Simulation summary

PBE0 run on TlEr2TaW2O12 (C2/c) (remark: 4f levels left out) finished: calculated Eg = 6.18 eV
HSE06 run on TlCuCd2Sb2Se2S4 (Pmn21) finished: calculated Eg = 2.61 eV
DD-r²SCANH with spin-orbit coupling run on AlSi2As (R3m, rhombohedral) finished: calculated Eg = 1.33 eV
HSE06+D3 run on CdI (P63/mmc, hexagonal) finished: calculated Eg = 2.64 eV
r2SCAN run on SiPS (Pnma, orthorhombic) finished: calculated Eg = 0.95 eV
evGW0 run on SrCd2As2 (P-3m1, trigonal) finished: calculated Eg = 1.04 eV
HSE06 run on MgBeH4 (I41/amd, tetragonal) finished: calculated Eg = 5.07 eV
r2SCAN run on La3AlO5 (P4/mmm, tetragonal) finished: calculated Eg = 0.00 eV
r2SCAN run on V2Co3Sn2 (R3m, rhombohedral) finished: calculated Eg = 0.00 eV
PBE0 run on Ca2Hf3O8 (C2/m) finished: calculated Eg = 6.60 eV
r2SCAN run on Mg2Si5O12 (P2/c, monoclinic) finished: calculated Eg = 5.74 eV
HSE06+D3 run on Al2SeS2 (P3m1) finished: calculated Eg = 1.74 eV